compound; space group; case; functional; remark; maximum zone-center phonon frequency (no LO-TO splitting) [cm-1]
SrZn4Sn; F-43m; -; PET-OMAD-S (machine-learned potential); without LO-TO splitting; 166
PbFI; -; two-dimensional (2D) nanosheet, in-plane uniaxial ε = +2%, ⊥ shortest lattice translation; DFT (PBEsol); without LO-TO splitting; 326
Ni2N; Pbcn; -; HSE06 hybrid DFT; without LO-TO splitting; 572
Ba2Os2O7; Fd-3m; -; PET-OMat-S (machine-learned potential); without LO-TO splitting; 526
CaNb2In4; I4/mmm; -; HSE06 hybrid DFT; without LO-TO splitting; 216
Nb6NiAu; Pm-3; -; DFT (PBEsol); without LO-TO splitting; 257
Mg2Ni2Si3; C2/m; -; MACE-MPA-0 (machine-learned potential); without LO-TO splitting; 334
Fe4Ni2GaSn; P-4m2; -; SevenNet-l3i5 (machine-learned potential); "doubtful: it relaxed to a cell whose proportions differ from the given one's by over 8%; without LO-TO splitting"; 252
Mg2PtO4; Cmmm; -; MACE-MPA-0 (machine-learned potential); without LO-TO splitting; 558
Cu2C2N2TeSe; P3m1; -; SevenNet-l3i5 (machine-learned potential); without LO-TO splitting; 2193
Nb2PtNiCu2Al2; P-4m2; -; DFT (PBEsol); without LO-TO splitting; 312
VCoSi; R-3m; -; HSE06 hybrid DFT; without LO-TO splitting; 395
Ti6TaAl5; P2/m; -; MACE-MPA-0 (machine-learned potential); without LO-TO splitting; 291
K2TaBr6; Fm-3m; -; MACE-MPA-0 (machine-learned potential); without LO-TO splitting; 192
CsZnP; P-6m2; -; optB88-vdW; without LO-TO splitting; 312
WAu3Ni; C2/c; -; EAM (force field); without LO-TO splitting; 157